DFT results

When N_O near the a-HfO2/a-In3GaZn2O8 interface (6.4 Å into the amorphous In3GaZn2O8 from interface 1, at a site bonded to 1 Ga + 2 In + 1 Zn) is calculated with HSE06 (remark: one site in one model; one charge is only metastable; the glass itself may hold the carrier; includes a wider rearrangement of the stack; this method missed its lab check), the thermodynamic transition level ε(+2/+1) relative to the valence band maximum of amorphous In3GaZn2O8 is 2.42 eV, the depth of the (+2/+1) defect level below the conduction band edge of amorphous In3GaZn2O8 is -0.16 eV, the thermodynamic transition level ε(+2/+1) relative to the valence band maximum of amorphous HfO2 is 2.58 eV and the depth of the (+2/+1) defect level below the conduction band edge of amorphous HfO2 is 2.98 eV.
We ran r2SCAN on Al substituting for In, with H added, near the a-Al2O3/a-In3GaZn2O8 interface (0.1 Å into the amorphous Al2O3 from interface 1) (remark: one site in one model; one charge is only metastable; the glass itself may hold the carrier; includes a wider rearrangement of the stack; involves a charge at which the stack's own anions bond to each other; the same calculation in HSE06 missed its lab check) and found that its thermodynamic transition level ε(+3/+1) relative to the valence band maximum of amorphous In3GaZn2O8 is -0.24 eV.